DFT results

- InKO2 in R-3m, #166: MACE-MPA-0 (machine-learned potential) volume 15.1 Å³/atom